First-principles data

When tetragonal dysprosium copper zinc silicide DyCuZnSi2 (space group I-4m2) is calculated with DFT-r2SCAN, the electrical resistivity at 300 K is 26.7 micro-ohm cm.